Calculations on GeTiO4 [P-42_1m] (+1.6% biaxial strain parallel to (001)) with DFT (PBE) yield an electron effective mass of 1.45 m_e.
Calculations on Cd4SeTe3 [I-42m] (on the lattice of Hg4SeTe3) with r2SCAN meta-GGA yield an electron effective mass of 0.09 m_e.
Calculations on Ga3AlP4 [Pmm2] (-3% [001] uniaxial strain, lateral dimensions fixed) with DFT (PBE) yield an electron effective mass of 0.32 m_e.
Calculations on AlBN2 [P3m1] (at 16 GPa) with DFT (PBEsol) yield an electron effective mass of 0.48 m_e.